Task: estimate the r2SCAN meta-GGA result for Co3Fe2Ir4 [C2/m].
Answer: cell volume per atom 12.8 Å^3/atom